KC in Immm, No. 71 | HSE03 | calculated band gap E_g: 4.3 eV
TaNb2N3 in Amm2, No. 38, (010) surface, 5.9 Å film | PBEsol | WF: 4.2 eV
ZrGe3Si2N8 in R-3m, neutral N vacancy (next to 1 Si), 28-atom cell, from the pure elements | PBEsol | formation enthalpy: 2.1 eV
InSbTe3, sheet | PBEsol (remark: doubtful) | E_vac − E_VBM: 5.2 eV
Mg3Zn2O5 in I4/mmm, (110) surface, 4.2 Å film | MACE-MPA-0 (machine-learned potential) | surface energy γ: 0.7 J/m^2
LiCa4GaAs4 in Cm, No. 8 | r2SCAN (remark: doubtful: it includes the strain energy of another functional's geometry) | formation energy: -1.2 eV/atom
Si3GeC2 in Cc, No. 9, (010) surface, 15.1 Å film | PET-OMat-S (machine-learned potential) | surface energy γ: 1.3 J/m^2
ZrTiN2 in C2/m, (100) surface, 13.3 Å film | PBE | WF: 2.6 eV
MgCdZnTe3 in P3m1, No. 156, (11-20) surface, 9.1 Å film | HSE06@PBE | calculated band gap E_g: 2.5 eV
silver tantalate (AgTaO3) in R-3c, No. 167 | PBE | formation energy: -2.0 eV/atom
HfZr2NbN4 in P-6m2, No. 187 | MACE-MPA-0 (machine-learned potential) | V/N: 12 Å³ per atom
BP, sheet | GFN1-xTB (tight binding) | calculated band gap E_g: 0.8 eV
V2MnCoSb2 in R3m, (11-20) surface, 8.3 Å film | HSE06 (remark: doubtful) | E_vac − E_VBM: 4.6 eV
gold (Au), (311) film, about 9 Å thick | LDA | electronic DOS in a window of about ±0.2 eV centered on the Fermi energy: 0.323 states/eV per atom
HfTiSi4 in F222, No. 22 | WC | electronic DOS in a window of about ±0.4 eV centered on the Fermi energy: 0.345 states/eV per atom
zinc-blende GaN in F-43m, (110) surface, 6.4 Å film | HSE06@PBE | electron affinity (EA): 3.8 eV; vs expt.: GaN (wurtzite, P63mc): electron affinity = 4.1 eV (298 K)
ThCu2Si2 in I4/mmm, No. 139, (100) surface, 4.1 Å film | r2SCAN | surface energy γ: 1.7 J/m^2
CdZn3O4 in P3m1, No. 156, P dopant on an O site (site 2 of 4), 1 in 16 | PBEsol | calculated ε(lowest unoccupied) − ε(highest occupied): 0.000 eV
Al2AsSb in P3m1, No. 156, (11-20) surface, 6.3 Å film | PBEsol | E_vac − E_VBM: 5.1 eV
RhCoAl2 in P4/mmm, No. 123, neutral Rh-on-Co antisite defect, 32-atom cell | r2SCAN | electronic DOS in a window of about ±0.4 eV centered on the Fermi energy: 0.250 states/eV per atom | degree of spin polarisation around E_F: 38.62 % | total spin moment per cell: 2.716 Bohr magnetons | maximum spin magnetic moment on a single atom: 0.635 Bohr magnetons
β-cristobalite silicon dioxide in I-42d, No. 122, F dopant on an O site, 1 in 16 | PBE | cell length a: 5.076 Å | c-axis lattice parameter: 7.509 Å | mean dopant-site bond length (CN = 2): 1.870 Å | per-atom volume change ΔV/V_0: 3.624 %
MoWS4 in P-3m1, No. 164, Sb dopant on a W site, 1 in 8 | PBE+D3(BJ) | maximum spin magnetic moment on a single atom: 0.154 Bohr magnetons
SnSi3Ge4 in P-43m, No. 215, neutral Si interstitial, 32-atom cell, from the pure elements | MS2 (remark: doubtful: it includes the strain energy of another functional's geometry) | formation enthalpy: 4.3 eV
Ge2Si in P3m1, No. 156 | LDA | calculated band gap E_g: 0.4 eV